Relaxed structures from a DFT study of Ti on Mg's site in MgZn3Se4 (P-43m)

They can include metastable forms and reference structures, such as a clean host or a free molecule. Learned potentials proposed many of the starting structures, and made any amorphous part.

A periodic cell (Mg5Se24TiZn18, charge +2), relaxed in r2SCAN with forces of up to 0.16 eV/Å left:
48
Lattice="-5.7376 -5.7376 5.7376 -5.7376 5.7376 5.7376 -5.7376 0 -11.4751" pbc="T T T"
Zn -8.636 0.083 -8.573
Se -7.219 1.49 -7.181
Zn -8.553 -2.83 -5.807
Mg -5.749 0.003 -5.698
Zn -8.568 2.851 -5.649
Se -10.065 -4.317 -4.332
Se -12.958 -1.462 -4.251
Se -7.23 -1.493 -4.267
Se -10.002 1.451 -4.28
Zn -2.919 -0.077 -2.916
Zn -8.597 -0.01 -2.86
Zn -5.737 2.853 -2.852
Zn -11.529 -2.828 -2.817
Zn -11.37 2.847 -2.847
Se -7.217 -4.27 -1.5
Se -9.991 -1.5 -1.487
Se -4.298 -1.459 -1.467
Se -12.913 1.492 -1.499
Se -7.217 1.469 -1.471
Se -10.015 4.288 -1.449
Zn -8.605 -2.898 -0.005
Mg -11.438 0.001 -0.021
Mg -5.775 0 0.016
Zn -8.605 2.858 -0.002
Se -1.408 -1.399 1.407
Se -7.199 4.29 1.444
Se -9.993 -4.269 1.493
Se -12.914 -1.456 1.464
Se -7.22 -1.502 1.481
Se -9.993 1.468 1.465
Se -4.296 1.492 1.491
Zn -5.68 -2.826 2.812
Zn -11.473 2.852 2.844
Zn -5.831 2.857 2.837
Zn -14.295 -0.078 2.913
Zn -8.611 -0.01 2.853
Se -4.247 -1.462 4.241
Se -7.147 -4.318 4.327
Se -9.982 -1.489 4.26
Se -7.205 1.457 4.269
Zn -8.643 2.847 5.645
Ti -5.739 -5.726 5.738
Mg -11.463 0.004 5.695
Mg -5.736 -0.01 5.731
Zn -8.659 -2.826 5.798
Se -9.992 1.488 7.179
Zn -8.565 0.083 8.56
Se -10.064 -1.392 10.063

A periodic cell (Mg5Se24TiZn18, atomic moments summing to 1.6 μB), relaxed in r2SCAN with forces of up to 0.18 eV/Å left:
48
Lattice="-5.7376 -5.7376 5.7376 -5.7376 5.7376 5.7376 -5.7376 0 -11.4751" pbc="T T T"
Se -7.203 1.471 -7.211
Zn -8.592 -2.857 -5.744
Mg -5.736 0.006 -5.739
Zn -8.594 2.86 -5.736
Se -7.2 -1.463 -4.267
Se -10.001 1.468 -4.269
Se -9.979 -4.241 -4.248
Zn -11.474 -2.859 -2.862
Zn -8.603 -0.002 -2.87
Zn -2.879 -0.008 -2.884
Zn -11.465 2.859 -2.863
Zn -5.737 2.866 -2.87
Se -7.204 -4.26 -1.471
Se -10.002 -1.462 -1.467
Se -4.273 -1.466 -1.472
Se -12.943 1.472 -1.473
Se -7.206 1.471 -1.473
Se -10.003 4.272 -1.466
Zn -8.605 -2.868 -0.003
Mg -11.475 0.006 -0.002
Mg -5.738 0.006 -0.003
Zn -8.604 2.865 -0.003
Se -10.005 -4.261 1.465
Se -12.938 -1.466 1.468
Se -7.209 -1.463 1.463
Se -10.004 1.472 1.467
Se -4.266 1.47 1.465
Se -7.206 4.271 1.461
Zn -5.733 -2.86 2.852
Zn -14.332 -0.006 2.877
Zn -8.608 -0.002 2.864
Zn -2.878 -0.001 2.877
Zn -11.472 2.867 2.865
Zn -5.742 2.857 2.855
Se -7.231 -4.241 4.239
Se -4.247 4.247 4.244
Se -10.011 -1.462 4.263
Se -4.272 -1.467 4.268
Se -7.207 1.467 4.262
Ti -5.738 -5.73 5.734
Zn -8.617 -2.858 5.735
Mg -11.476 0.007 5.735
Mg -5.736 0.008 5.735
Zn -8.613 2.858 5.727
Se -7.201 -1.468 7.2
Se -10.004 1.47 7.204
Se -7.228 4.246 7.225
Zn -8.594 -0.001 8.592

A periodic cell (Mg5Se24TiZn18, charge -2), relaxed in r2SCAN with forces of up to 0.13 eV/Å left:
48
Lattice="-5.7376 -5.7376 5.7376 -5.7376 5.7376 5.7376 -5.7376 0 -11.4751" pbc="T T T"
Se -7.183 1.552 -7.209
Zn -9.256 -3.574 -6.28
Mg -11.353 0.017 -5.851
Zn -8.619 2.922 -5.759
Mg -5.853 -0.018 -5.694
Se -7.293 -1.513 -4.29
Se -9.985 1.513 -4.283
Se -9.966 -4.301 -4.038
Zn -14.174 -0.051 -3.024
Zn -5.84 -2.799 -2.865
Zn -8.538 0.007 -2.902
Zn -3.029 -0.034 -2.91
Zn -11.463 2.961 -2.945
Zn -11.42 -2.798 -2.811
Se -12.859 1.466 -1.579
Se -15.663 -1.383 -1.538
Se -7.231 -4.225 -1.384
Se -4.348 -1.463 -1.433
Se -9.989 -1.374 -1.424
Se -7.206 1.503 -1.441
Se -10.04 4.265 -1.396
Mg -11.486 0.072 0.023
Zn -8.623 2.871 0.035
Zn -8.594 -2.744 0.079
Mg -5.801 0 0.086
Se -1.325 -1.299 1.324
Se -10.081 -4.237 1.425
Se -4.289 1.56 1.442
Se -12.947 -1.423 1.495
Se -10.035 1.52 1.519
Se -7.231 4.308 1.485
Se -7.175 -1.492 1.558
Zn -8.564 0.017 2.81
Zn -2.782 0.105 2.774
Zn -11.482 -2.848 2.883
Zn -5.716 2.923 2.9
Zn -14.313 -0.035 3.012
Zn -5.178 -3.636 3.503
Se -4.15 -1.315 4.121
Se -7.45 -4.291 4.212
Se -10.045 -1.386 4.245
Se -7.187 1.514 4.263
Ti -5.566 -5.414 5.536
Zn -8.662 -2.808 5.691
Zn -8.536 2.975 5.718
Mg -11.479 0.052 5.773
Se -7.067 -1.525 7.068
Se -9.87 1.454 7.11

A periodic cell (Mg5Se24TiZn18, charge -2, atomic moments summing to 2.7 μB), relaxed in r2SCAN with forces of up to 0.13 eV/Å left:
48
Lattice="-5.7376 -5.7376 5.7376 -5.7376 5.7376 5.7376 -5.7376 0 -11.4751" pbc="T T T"
Se -7.206 1.501 -7.218
Zn -9.068 -3.307 -6.096
Zn -8.635 2.915 -5.774
Mg -5.827 -0.04 -5.732
Se -12.86 -1.536 -4.345
Se -7.278 -1.542 -4.325
Se -9.988 1.492 -4.276
Se -9.904 -4.261 -4.032
Zn -3.009 -0.025 -2.961
Zn -11.486 2.957 -2.951
Zn -5.802 -2.825 -2.881
Zn -14.25 -0.088 -2.935
Zn -8.552 -0.027 -2.922
Zn -11.419 -2.842 -2.795
Se -12.897 1.459 -1.557
Se -4.313 -1.467 -1.469
Se -7.205 1.471 -1.466
Se -7.174 -4.212 -1.366
Se -9.994 -1.386 -1.427
Se -10.018 4.253 -1.43
Mg -5.785 -0.028 0.04
Mg -11.501 0.055 0.026
Zn -8.611 2.858 0.014
Zn -8.59 -2.771 0.064
Se -1.305 -1.302 1.299
Se -10.094 -4.234 1.388
Se -4.28 1.492 1.432
Se -7.148 -1.511 1.548
Se -12.961 -1.436 1.491
Se -10.011 1.485 1.502
Se -7.213 4.276 1.477
Zn -2.755 0.042 2.732
Zn -8.56 -0.024 2.827
Zn -11.487 -2.859 2.865
Zn -5.688 2.896 2.896
Zn -14.272 -0.011 3.022
Zn -5.355 -3.317 3.341
Se -7.448 -4.239 4.139
Se -4.189 -1.323 4.189
Se -10.058 -1.4 4.255
Se -7.204 1.498 4.262
Ti -5.576 -5.327 5.556
Zn -8.674 -2.833 5.688
Mg -5.703 0.029 5.703
Zn -8.535 2.976 5.738
Mg -11.459 0.051 5.809
Se -9.876 1.463 7.178
Se -9.982 -1.406 9.981

A periodic cell (Mg5Se24TiZn18, charge -4, atomic moments summing to 1.6 μB), relaxed in r2SCAN with forces of up to 0.15 eV/Å left:
48
Lattice="-5.7376 -5.7376 5.7376 -5.7376 5.7376 5.7376 -5.7376 0 -11.4751" pbc="T T T"
Se -7.103 1.472 -7.232
Se -9.951 4.01 -7.133
Zn -9.314 -3.355 -6.205
Mg -11.427 -0.07 -5.778
Mg -5.8 -0.088 -5.734
Zn -8.556 2.718 -5.697
Se -12.71 4.472 -4.494
Se -7.271 -1.512 -4.279
Se -12.935 -1.434 -4.276
Se -9.99 1.399 -4.217
Se -9.892 -4.316 -4.007
Zn -2.975 0.022 -2.985
Zn -11.482 2.951 -2.971
Zn -11.459 -2.819 -2.942
Zn -5.815 -2.838 -2.882
Zn -8.543 -0.046 -2.849
Se -4.29 -1.446 -1.554
Se -12.864 1.556 -1.518
Se -7.165 -4.245 -1.362
Se -10.023 -1.417 -1.438
Se -7.177 1.471 -1.436
Se -9.982 4.195 -1.394
Zn -8.593 -2.765 0.021
Mg -5.748 -0.066 0.018
Mg -11.542 0.052 -0.021
Zn -8.586 2.842 0.08
Se -4.252 1.501 1.331
Se -10.083 -4.232 1.353
Se -12.949 -1.471 1.494
Se -7.197 -1.481 1.5
Se -10.043 1.452 1.505
Se -7.15 4.286 1.492
Zn -2.698 0.113 2.667
Zn -8.595 -0.035 2.826
Zn -11.467 -2.872 2.863
Zn -5.653 2.796 2.86
Zn -14.298 -0.043 3.044
Zn -5.275 -3.425 3.472
Se -4.146 -1.196 4.068
Se -7.457 -4.235 4.154
Se -7.173 1.434 4.211
Se -10.063 -1.416 4.252
Ti -5.429 -5.356 5.413
Zn -8.438 3.024 5.62
Zn -8.565 -2.761 5.717
Mg -11.383 0.087 5.832
Se -9.871 1.669 7.003
Zn -9.303 0.481 9.167

A periodic cell (Mg5Se24TiZn18, charge -4, atomic moments summing to 2.6 μB), relaxed in r2SCAN with forces of up to 0.11 eV/Å left:
48
Lattice="-5.7376 -5.7376 5.7376 -5.7376 5.7376 5.7376 -5.7376 0 -11.4751" pbc="T T T"
Se -7.135 1.435 -7.266
Se -10.019 4.043 -7.192
Zn -9.214 -3.438 -6.205
Zn -8.566 2.752 -5.776
Mg -11.467 -0.053 -5.736
Mg -5.786 -0.064 -5.74
Se -12.724 4.442 -4.477
Se -7.234 -1.501 -4.274
Se -9.973 1.437 -4.26
Se -9.958 -4.249 -4.039
Zn -2.968 0.038 -2.967
Zn -11.437 2.974 -2.987
Zn -11.5 -2.791 -2.919
Zn -5.777 -2.814 -2.867
Zn -8.548 -0.033 -2.879
Zn -14.942 0.469 -2.239
Se -4.261 -1.461 -1.503
Se -7.181 1.477 -1.459
Se -12.777 1.572 -1.52
Se -7.167 -4.203 -1.368
Se -10.015 -1.39 -1.443
Se -9.949 4.265 -1.441
Zn -8.606 -2.738 0.03
Mg -5.758 -0.062 0.01
Mg -11.501 0.062 -0.006
Zn -8.583 2.864 0.029
Se -10.099 -4.203 1.369
Se -12.976 -1.447 1.435
Se -4.23 1.439 1.354
Se -7.19 -1.476 1.508
Se -10.018 1.491 1.487
Se -7.172 4.269 1.489
Zn -2.73 0.003 2.698
Zn -11.499 -2.825 2.846
Zn -8.599 -0.029 2.818
Zn -5.689 2.743 2.828
Zn -14.268 0.037 2.964
Zn -5.253 -3.448 3.463
Se -7.428 -4.246 4.19
Se -10.071 -1.409 4.245
Se -4.187 -1.28 4.177
Se -7.202 1.427 4.241
Ti -5.446 -5.399 5.441
Zn -8.565 -2.787 5.725
Zn -8.454 2.976 5.694
Mg -11.432 0.059 5.804
Se -9.891 1.56 7.059
Se -7.235 -1.425 7.214

A periodic cell (Mg5Se24TiZn18, charge -3, atomic moments summing to 2.1 μB), relaxed in r2SCAN with forces of up to 0.13 eV/Å left:
48
Lattice="-5.7376 -5.7376 5.7376 -5.7376 5.7376 5.7376 -5.7376 0 -11.4751" pbc="T T T"
Se -7.056 -1.296 -10.152
Se -7.182 1.547 -7.226
Zn -9.26 -3.6 -6.278
Mg -11.368 0.019 -5.838
Zn -8.63 2.918 -5.777
Mg -5.855 -0.022 -5.729
Se -7.275 -1.502 -4.289
Se -9.983 1.509 -4.279
Se -9.895 -4.288 -3.994
Zn -14.223 -0.103 -2.958
Zn -11.49 2.958 -2.95
Zn -5.831 -2.791 -2.858
Zn -8.542 0.007 -2.909
Zn -3.047 -0.01 -2.945
Zn -11.394 -2.828 -2.821
Se -12.856 1.436 -1.568
Se -7.196 1.501 -1.452
Se -4.329 -1.463 -1.446
Se -9.993 -1.363 -1.429
Se -10.037 4.242 -1.397
Se -7.186 -4.208 -1.347
Mg -11.498 0.058 0.036
Zn -8.615 2.862 0.035
Zn -8.591 -2.73 0.067
Mg -5.788 -0.008 0.062
Se -10.109 -4.211 1.373
Se -4.276 1.538 1.406
Se -7.184 -1.462 1.545
Se -12.968 -1.422 1.501
Se -10.04 1.516 1.519
Se -7.228 4.29 1.492
Zn -8.567 0.027 2.824
Zn -2.78 0.091 2.755
Zn -11.483 -2.836 2.863
Zn -5.688 2.894 2.896
Zn -14.295 -0.022 3.059
Zn -5.175 -3.613 3.508
Se -7.479 -4.254 4.123
Se -4.147 -1.279 4.134
Se -10.058 -1.376 4.243
Se -7.196 1.516 4.27
Ti -5.591 -5.35 5.568
Zn -8.655 -2.823 5.656
Zn -8.528 2.991 5.745
Mg -11.467 0.047 5.809
Se -7.084 -1.534 7.084
Se -9.849 1.434 7.125
Se -9.977 -1.419 9.976

A periodic cell (Mg5Se24TiZn18, charge -1, atomic moments summing to 0.9 μB), relaxed in r2SCAN with forces of up to 0.19 eV/Å left:
48
Lattice="-5.7376 -5.7376 5.7376 -5.7376 5.7376 5.7376 -5.7376 0 -11.4751" pbc="T T T"
Se -7.187 1.557 -7.2
Zn -9.206 -3.457 -6.274
Mg -11.386 0.054 -5.824
Mg -5.851 -0.023 -5.68
Zn -8.614 2.911 -5.723
Se -12.822 -1.508 -4.382
Se -7.311 -1.541 -4.317
Se -9.988 1.512 -4.269
Se -9.964 -4.324 -4.058
Zn -14.198 -0.029 -3.002
Zn -5.84 -2.801 -2.881
Zn -3.027 -0.082 -2.931
Zn -8.531 -0.012 -2.914
Zn -11.459 2.964 -2.936
Zn -11.44 -2.792 -2.803
Zn -5.735 2.864 -2.849
Se -12.866 1.468 -1.57
Se -15.677 -1.402 -1.529
Se -7.23 -4.236 -1.41
Se -4.354 -1.463 -1.437
Se -9.984 -1.398 -1.439
Se -7.209 1.483 -1.45
Se -10.042 4.267 -1.396
Mg -11.469 0.065 0.018
Zn -8.621 2.851 0.02
Zn -8.592 -2.774 0.073
Mg -5.813 -0.012 0.088
Se -1.339 -1.314 1.329
Se -10.063 -4.257 1.44
Se -4.283 1.562 1.436
Se -12.93 -1.436 1.49
Se -10.027 1.515 1.517
Se -7.223 4.299 1.462
Se -7.17 -1.526 1.561
Zn -8.556 0.001 2.796
Zn -2.766 0.122 2.756
Zn -5.749 2.911 2.881
Zn -14.285 -0.08 3.017
Zn -5.18 -3.482 3.488
Se -4.157 -1.263 4.144
Se -7.422 -4.317 4.213
Se -10.03 -1.403 4.241
Se -7.205 1.519 4.261
Ti -5.556 -5.369 5.547
Zn -8.658 -2.786 5.704
Zn -8.559 2.971 5.715
Mg -11.473 0.052 5.757
Se -9.894 1.463 7.141

A periodic cell (Mg5Se24TiZn18, charge -1, atomic moments summing to 2.2 μB), relaxed in r2SCAN with forces of up to 0.21 eV/Å left:
48
Lattice="-5.7376 -5.7376 5.7376 -5.7376 5.7376 5.7376 -5.7376 0 -11.4751" pbc="T T T"
Se -7.236 1.47 -7.226
Zn -8.572 -2.828 -5.766
Mg -5.737 0.024 -5.779
Zn -8.653 2.883 -5.779
Ti -11.336 -5.559 -5.596
Se -7.171 -1.44 -4.278
Se -10.007 1.456 -4.279
Se -9.85 -4.124 -4.12
Zn -8.605 -0.005 -2.883
Zn -2.879 0.012 -2.886
Zn -11.513 2.865 -2.911
Zn -5.739 2.86 -2.886
Zn -11.504 -2.837 -2.843
Se -4.266 -1.481 -1.48
Se -10.009 -1.438 -1.453
Se -12.954 1.463 -1.483
Se -7.206 1.462 -1.477
Se -10.017 4.247 -1.48
Se -7.178 -4.277 -1.446
Zn -8.602 -2.866 -0.017
Mg -11.495 0.016 0.005
Mg -5.726 -0.013 -0.016
Zn -8.607 2.861 -0.005
Se -10.022 -4.25 1.429
Se -4.262 1.452 1.439
Se -12.95 -1.482 1.458
Se -7.211 -1.464 1.456
Se -10.011 1.464 1.467
Se -7.22 4.25 1.464
Zn -2.858 -0.044 2.815
Zn -5.777 -2.9 2.875
Zn -14.309 -0.038 2.901
Zn -8.607 -0.008 2.869
Zn -11.473 2.865 2.873
Zn -5.719 2.856 2.865
Se -4.277 -1.474 4.246
Se -7.208 -4.304 4.264
Se -10.017 -1.474 4.257
Se -7.213 1.458 4.261
Se -4.327 4.288 4.286
Zn -8.595 -2.901 5.698
Mg -5.744 -0.01 5.726
Mg -11.471 -0.021 5.763
Zn -8.608 2.856 5.758
Se -7.181 4.28 7.15
Se -7.223 -1.473 7.194
Se -10.025 1.454 7.222
Zn -8.646 -0.042 8.619

A periodic cell (Mg5Se24TiZn18, charge +1, atomic moments summing to 0.9 μB), relaxed in r2SCAN with forces of up to 0.18 eV/Å left:
48
Lattice="-5.7376 -5.7376 5.7376 -5.7376 5.7376 5.7376 -5.7376 0 -11.4751" pbc="T T T"
Se -7.208 1.473 -7.196
Se -10.028 4.271 -7.18
Zn -8.568 -2.84 -5.773
Mg -5.737 0.001 -5.719
Zn -8.583 2.849 -5.694
Se -10.034 -4.254 -4.302
Se -7.213 -1.475 -4.266
Se -10.008 1.465 -4.269
Zn -8.602 -0.005 -2.866
Zn -2.891 -0.031 -2.885
Zn -11.428 2.864 -2.851
Zn -5.737 2.859 -2.86
Zn -11.506 -2.841 -2.838
Se -7.216 -4.268 -1.491
Se -9.997 -1.48 -1.477
Se -4.283 -1.464 -1.472
Se -12.93 1.477 -1.483
Se -7.211 1.467 -1.471
Se -10.001 4.283 -1.464
Zn -8.605 -2.88 -0.005
Mg -11.456 0 -0.012
Mg -5.755 -0.001 0.006
Zn -8.604 2.861 -0.003
Se -9.995 -4.266 1.482
Se -12.926 -1.467 1.464
Se -7.214 -1.481 1.471
Se -9.998 1.467 1.465
Se -4.28 1.477 1.475
Se -7.207 4.282 1.459
Zn -5.703 -2.836 2.832
Zn -5.779 2.862 2.845
Zn -14.317 -0.035 2.874
Zn -8.608 -0.006 2.859
Zn -2.885 0.042 2.884
Zn -11.473 2.858 2.853
Se -7.174 -4.254 4.294
Se -9.997 -1.475 4.261
Se -4.253 -1.463 4.254
Se -7.202 1.465 4.263
Ti -5.74 -5.732 5.738
Mg -11.473 0.002 5.714
Mg -5.736 -0.001 5.735
Zn -8.631 2.849 5.686
Zn -8.64 -2.843 5.764
Se -7.217 -1.465 7.214
Se -10.001 1.473 7.194
Se -7.187 4.268 7.177
Zn -8.585 0.038 8.584

A periodic cell (Mg11Se48TiZn36, charge +2), relaxed in r2SCAN:
96
Lattice="5.7376 11.4751 5.7376 5.7376 5.7376 -11.4751 -5.7376 11.4751 -5.7376" pbc="T T T"
Zn 0.073 14.309 -14.302
Se 1.464 15.754 -12.925
Mg -0.003 11.48 -11.476
Zn -2.84 14.38 -11.49
Zn 2.857 20.068 -11.469
Zn 2.823 8.664 -11.397
Zn 2.882 14.353 -11.449
Mg -0.003 17.219 -11.447
Se 4.275 10.038 -10.011
Se 1.466 12.949 -10.008
Se -1.47 15.753 -9.991
Se 4.269 15.768 -10.003
Se 1.463 18.688 -9.999
Se 4.27 21.468 -10.013
Zn -2.825 11.569 -8.652
Zn 2.823 5.83 -8.563
Zn -0.015 8.643 -8.578
Zn 5.662 8.659 -8.564
Zn 2.869 11.507 -8.591
Zn 0.031 14.374 -8.609
Zn 5.715 14.35 -8.618
Zn 2.859 17.222 -8.603
Zn 5.723 20.071 -8.6
Zn 2.874 22.941 -8.625
Se 4.269 7.217 -7.184
Se 1.484 10.015 -7.209
Se 7.209 9.989 -7.228
Se -1.446 12.955 -7.206
Se 4.278 12.955 -7.2
Se 1.47 15.763 -7.193
Se 7.186 15.762 -7.203
Se 4.252 18.696 -7.197
Se 1.469 21.496 -7.221
Se 7.219 21.468 -7.205
Se 4.274 24.436 -7.233
Zn 8.56 14.308 -5.818
Zn -2.826 14.397 -5.813
Mg 0 5.742 -5.742
Zn -2.827 8.571 -5.665
Zn 2.866 8.636 -5.708
Mg 0.029 11.482 -5.742
Mg 5.752 11.481 -5.746
Zn 2.866 14.348 -5.744
Mg -0.008 17.219 -5.723
Mg 5.705 17.226 -5.736
Zn 2.844 20.096 -5.748
Se 1.467 7.211 -4.272
Se -1.449 10.017 -4.274
Se 4.283 10.025 -4.269
Se -4.341 12.88 -4.341
Se 1.476 12.95 -4.275
Se 7.231 12.969 -4.279
Se -1.49 15.727 -4.266
Se 4.254 15.759 -4.269
Se 10.069 15.818 -4.334
Se 7.175 18.7 -4.265
Se 4.239 21.496 -4.255
Se 1.459 18.707 -4.245
Zn 0.078 2.926 -2.915
Zn 2.885 5.769 -2.869
Zn 0.026 8.615 -2.857
Zn 5.731 8.611 -2.872
Zn 2.872 11.484 -2.879
Zn 0.006 14.33 -2.881
Zn 5.727 14.359 -2.893
Zn 2.851 17.203 -2.864
Zn -0.081 20.046 -2.915
Zn -2.84 5.739 -2.841
Zn -2.819 11.406 -2.82
Se 1.465 4.3 -1.463
Se -1.467 7.235 -1.467
Se 4.276 7.218 -1.46
Se 1.473 10.03 -1.47
Se -1.485 12.947 -1.486
Se 4.279 12.959 -1.486
Se 1.463 15.731 -1.468
Se 7.221 15.758 -1.499
Se -1.469 18.663 -1.47
Se 4.243 18.699 -1.464
Se 1.403 21.556 -1.407
Ti 0 0 0
Mg 0.002 5.784 0.002
Zn 2.858 8.613 -0.023
Mg 0.002 11.49 0.001
Mg 5.74 11.488 -0.032
Zn 2.875 14.333 -0.015
Mg 0 17.188 0
Se 4.273 10.024 1.448
Se 7.211 12.962 1.437
Se 1.472 7.235 1.471
Se 1.487 12.952 1.487
Se 4.271 15.73 1.481
Se 1.471 18.661 1.47
Zn 2.845 5.739 2.845
Zn 2.823 11.41 2.823
Se 4.342 12.885 4.342

A periodic cell (Mg11Se48TiZn36, atomic moments summing to 1.6 μB), relaxed in r2SCAN with forces of up to 0.14 eV/Å left:
96
Lattice="5.7376 11.4751 5.7376 5.7376 5.7376 -11.4751 -5.7376 11.4751 -5.7376" pbc="T T T"
Se 1.466 15.745 -12.95
Mg 0.002 11.478 -11.472
Zn 2.864 14.345 -11.479
Mg 0.001 17.214 -11.476
Zn 2.866 20.084 -11.475
Se 4.268 10.004 -10.008
Se 1.471 12.947 -10.006
Se -1.47 15.744 -10.006
Se 4.268 15.743 -10.009
Se 1.469 18.684 -10.007
Se 4.268 21.485 -10.009
Zn 5.74 8.613 -8.602
Zn 2.868 11.471 -8.611
Zn -0.002 14.339 -8.607
Zn 5.734 14.344 -8.606
Zn 2.869 17.209 -8.611
Zn 5.732 20.083 -8.609
Zn 2.867 22.947 -8.609
Zn 5.728 25.814 -8.601
Se 4.27 7.206 -7.212
Se 1.469 10.006 -7.208
Se 7.206 10.014 -7.202
Se -1.474 12.944 -7.206
Se 4.268 12.942 -7.208
Se 1.471 15.741 -7.211
Se 7.21 15.744 -7.208
Se 4.271 18.679 -7.208
Se 1.47 21.481 -7.206
Se 7.201 21.486 -7.21
Se 4.265 24.413 -7.2
Mg 0.003 5.74 -5.735
Zn 2.869 8.602 -5.741
Ti -5.733 11.471 -5.733
Mg -0.001 11.477 -5.737
Mg 5.733 11.476 -5.733
Zn -2.865 14.35 -5.735
Zn 2.87 14.342 -5.739
Zn 8.602 14.342 -5.733
Mg 0.005 17.214 -5.742
Mg 5.742 17.213 -5.736
Zn 2.872 20.079 -5.741
Zn 8.602 20.087 -5.745
Se 1.47 7.21 -4.268
Se -1.474 10.007 -4.271
Se 4.264 10.004 -4.266
Se -4.268 12.948 -4.268
Se 1.469 12.946 -4.269
Se 7.201 12.943 -4.266
Se 4.269 15.743 -4.267
Se 10.006 15.748 -4.268
Se -1.464 15.752 -4.269
Se 1.472 18.681 -4.274
Se 7.212 18.686 -4.272
Se 4.274 21.48 -4.271
Zn 2.864 5.733 -2.87
Zn -0.003 8.607 -2.874
Zn 5.737 8.604 -2.868
Zn -2.865 11.476 -2.866
Zn 2.864 11.472 -2.868
Zn 0 14.346 -2.872
Zn 5.735 14.341 -2.865
Zn -2.867 17.212 -2.867
Zn 2.865 17.209 -2.871
Zn 8.599 17.209 -2.868
Zn 0.005 20.079 -2.872
Zn 5.74 20.077 -2.871
Zn 2.87 22.946 -2.875
Se 1.468 4.266 -1.47
Se -1.469 7.207 -1.469
Se 4.267 7.204 -1.47
Se 1.466 10.005 -1.47
Se -1.465 12.949 -1.465
Se 4.267 12.942 -1.466
Se 1.466 15.748 -1.47
Se 7.204 15.742 -1.464
Se -1.468 18.689 -1.468
Se 4.274 18.676 -1.473
Se 1.47 21.486 -1.469
Mg 0.002 5.738 0.001
Zn 2.869 8.607 -0.003
Mg 0.002 11.477 0.002
Mg 5.739 11.475 0.004
Zn 2.866 14.346 -0.005
Zn 8.604 14.34 0.002
Mg 0.003 17.221 0.003
Zn 2.873 20.077 -0.01
Se 1.471 7.21 1.47
Se 4.268 10.006 1.473
Se 7.204 12.948 1.474
Se 1.467 12.95 1.467
Se 4.266 15.749 1.463
Se 1.471 18.692 1.471
Zn 2.867 11.478 2.868
Zn 5.731 14.349 2.865
Zn 2.867 17.21 2.867
Se 4.274 12.942 4.274

A periodic cell (Mg11Se48TiZn36, charge +1, atomic moments summing to 0.9 μB), relaxed in r2SCAN:
96
Lattice="5.7376 11.4751 5.7376 5.7376 5.7376 -11.4751 -5.7376 11.4751 -5.7376" pbc="T T T"
Se 1.437 18.641 -15.756
Zn 0.045 14.329 -14.306
Zn 2.897 17.188 -14.313
Se 1.475 15.753 -12.924
Se 4.267 24.424 -12.942
Zn 2.873 14.341 -11.462
Mg -0.006 17.217 -11.464
Zn 2.859 20.073 -11.473
Zn 2.861 8.633 -11.432
Se 4.274 10.025 -10.008
Se 1.464 12.945 -10.011
Se -1.472 15.75 -10.004
Se 4.265 15.752 -10.006
Se 1.462 18.684 -10.006
Se 4.268 21.476 -10.011
Zn 2.84 5.792 -8.571
Zn -0.015 8.627 -8.599
Zn 5.69 8.63 -8.586
Zn -2.833 11.53 -8.636
Zn 2.862 11.49 -8.601
Zn 8.592 11.476 -8.617
Zn 5.723 14.348 -8.611
Zn 0.015 14.365 -8.615
Zn 2.861 17.218 -8.609
Zn 5.728 20.074 -8.605
Zn 2.872 22.948 -8.617
Se 4.261 7.221 -7.186
Se 1.47 10.011 -7.21
Se 7.203 9.996 -7.219
Se 4.269 12.947 -7.207
Se -1.451 12.958 -7.211
Se 1.467 15.757 -7.201
Se 7.196 15.755 -7.206
Se 4.261 18.686 -7.204
Se 1.468 21.49 -7.217
Se 7.221 21.465 -7.205
Se 4.273 24.43 -7.218
Zn 2.878 2.89 -5.751
Zn 8.591 14.346 -5.764
Zn -2.857 14.359 -5.781
Zn -2.837 8.602 -5.696
Zn 2.858 8.627 -5.72
Ti -5.734 11.468 -5.733
Mg 0.012 11.48 -5.743
Mg 5.749 11.483 -5.743
Zn 2.865 14.345 -5.744
Mg -0.009 17.215 -5.727
Mg 5.724 17.22 -5.733
Zn 2.859 20.088 -5.748
Mg 5.742 22.949 -5.748
Se 1.465 7.207 -4.27
Se -1.451 10.018 -4.263
Se 4.275 10.02 -4.271
Se 1.469 12.947 -4.275
Se 7.222 12.967 -4.272
Se -1.489 15.729 -4.27
Se 4.258 15.752 -4.268
Se 10.038 15.798 -4.261
Se 1.463 18.697 -4.259
Se 7.192 18.698 -4.264
Se 4.257 21.494 -4.272
Zn 0.048 2.905 -2.887
Zn -2.858 5.732 -2.861
Zn 2.878 5.755 -2.871
Zn 0.013 8.606 -2.864
Zn 5.731 8.608 -2.873
Zn 2.866 11.48 -2.876
Zn 0 14.335 -2.878
Zn 5.727 14.352 -2.876
Zn 2.856 17.21 -2.866
Zn -0.032 20.073 -2.892
Se 1.469 4.287 -1.462
Se -1.471 7.215 -1.472
Se 4.27 7.211 -1.466
Se 1.468 10.015 -1.473
Se -1.472 12.946 -1.471
Se 4.272 12.948 -1.476
Se 1.463 15.738 -1.47
Se 7.204 15.758 -1.479
Se 4.252 18.698 -1.465
Se 1.455 21.535 -1.458
Mg 0 5.763 0
Zn 2.861 8.61 -0.014
Mg 0.002 11.479 0.003
Mg 5.742 11.482 -0.012
Zn 2.87 14.336 -0.01
Mg -0.001 17.207 0
Mg 5.727 17.217 0.002
Se 1.467 7.221 1.468
Se 4.267 10.016 1.457
Se 1.475 12.947 1.475
Se 7.214 12.961 1.452
Se 4.27 15.733 1.475
Se 1.472 18.682 1.468
Zn 2.85 11.456 2.85
Se 4.312 12.908 4.29
